First-principles data

[r2SCAN+rVV10] P63mc ZnO(11-20) on P2/c GdTaO4(001): work per unit area to separate the interface into two free surfaces = 2.02 J m-2, shortest distance across the interface = 1.93 Å, interfacial dipole shift = -0.891 eV
[r2SCAN+rVV10] W(111) [Im-3m]/cubic Si(111), fit 2 (remark: this method failed a lab check: work of separation): work per unit area to separate the interface into two free surfaces = 4.72 J m-2
[r2SCAN+rVV10 with HSE06 band edges] hexagonal NbN(10-11) deposited on hexagonal BeO(10-10), fit 2 (remark: this method failed a lab check: a barrier's change between two metals on one substrate): n-type Schottky barrier = 4.70 eV, p-type Schottky barrier = 4.90 eV
[r2SCAN+rVV10] Pnma MoGe2(101) on C2/c Ta2O5(110): shortest distance across the interface = 2.01 Å, interfacial dipole shift = 0.400 eV
[r2SCAN meta-GGA] zinc-blende Ge0.5Si0.5: theoretical Eg = 0.78 eV; vs measured: Ge0.5Si0.5 (alloy, amorphous): optical gap 1.43 eV (film, hydrogenated a-Si,Ge:H, about 50 at.% Ge, magnetron sputtered, Tauc plot)
[r2SCAN meta-GGA] SrGa2As2O7 (No. 62), (011)-oriented surface: γ_surf = 0.61 J m-2
[r2SCAN+rVV10] cubic Pt(111)/orthorhombic Ag2BaSnSe4(010): shortest distance across the interface = 2.40 Å, interfacial dipole shift = 0.804 eV
[r2SCAN+rVV10] I4/mcm Nb5Si3(110) on P42/nmc ZrO2(100), fit 2 (remark: this method failed a lab check: work of separation): work per unit area to separate the interface into two free surfaces = 2.05 J m-2
[r2SCAN with hybrid band edges] a-Al0.6B0.4O0.91N0.39–GaN interface (remark: a learned potential made the glass; this method failed a lab check: barrier for electrons): conduction band offset (CBO, Al0.6B0.4O0.91N0.39 minus GaN) = 3.08 eV
[r2SCAN+rVV10 with HSE06 band edges] hexagonal Co(10-10) deposited on tetragonal BaTiO3(100) (remark: this method failed a lab check: a barrier's change between two metals on one substrate): n-type Schottky barrier = 0.277 eV, p-type Schottky barrier = 3.01 eV
[r2SCAN+rVV10] monoclinic MoTe2(001)/cubic SrTiO3(110) (remark: this method failed a lab check: work of separation): work per unit area to separate the interface into two free surfaces = 0.315 J m-2
[r2SCAN+rVV10] Pbam PbZrO3(011) on Fdd2 Sr3P4(010): work per unit area to separate the interface into two free surfaces = 1.23 J m-2, shortest distance across the interface = 2.43 Å, interfacial dipole shift = 0.588 eV
[r2SCAN+rVV10 with HSE06 band edges] P-3m1 BaMg2Sb2(0001) on P41212 SiO2(101): valence-band offset (BaMg2Sb2 minus SiO2) = 4.54 eV, conduction-band offset (BaMg2Sb2 minus SiO2) = -1.85 eV
[r2SCAN+rVV10] hexagonal WC(10-10)/tetragonal MnPt(001): work per unit area to separate the interface into two free surfaces = 4.76 J m-2, shortest distance across the interface = 2.07 Å, work function difference (WC minus MnPt) = 1.08 eV
[r2SCAN+rVV10 with HSE06 band edges] cubic Al(100) deposited on cubic BaS(100) (remark: this method failed a lab check: a barrier's change between two metals on one substrate): n-type Schottky barrier = 0.483 eV, p-type Schottky barrier = 2.58 eV
[r2SCAN+rVV10] cubic Cu(111)/rhombohedral MnTiO3(0001) (remark: this method failed a lab check: work of separation): work per unit area to separate the interface into two free surfaces = 1.09 J m-2
[r2SCAN+rVV10] Pm-3m ScPt(111) on Fm-3m Cu(111), fit 2: work per unit area to separate the interface into two free surfaces = 2.95 J m-2, shortest distance across the interface = 2.46 Å, work function difference (ScPt minus Cu) = -0.571 eV
[r2SCAN meta-GGA] La2O (Fd-3m): G-modulus = 21 GPa, tensile modulus = 55 GPa
[r2SCAN+rVV10] tetragonal Bi2OS2(001)/hexagonal WSe2(0001): work per unit area to separate the interface into two free surfaces = 0.360 J m-2, shortest distance across the interface = 3.66 Å, interfacial dipole shift = 0.0575 eV
[r2SCAN+rVV10 with HSE06 band edges] BiOCl/BiClTe vdW heterojunction: conduction-band offset (BiOCl minus BiClTe) = -0.253 eV
[r2SCAN+rVV10] trigonal CaMg2As2(10-11)/trigonal CaCd2P2(10-11): work per unit area to separate the interface into two free surfaces = 1.42 J m-2, shortest distance across the interface = 2.56 Å, interfacial dipole shift = -0.467 eV
[r2SCAN+rVV10] LaOI on HfS2: Eb = 11.5 meV Å⁻², interface spacing = 3.55 Å, dipole-induced potential step at the interface = -0.0810 eV
[r2SCAN+rVV10] cubic Li(100)/tetragonal WB(001): work per unit area to separate the interface into two free surfaces = 2.23 J m-2, shortest distance across the interface = 2.22 Å, work function difference (Li minus WB) = -1.59 eV
[r2SCAN+rVV10] cubic Cu(111)/orthorhombic Cu2MgSiSe4(010) (remark: this method failed a lab check: work of separation): work per unit area to separate the interface into two free surfaces = 1.14 J m-2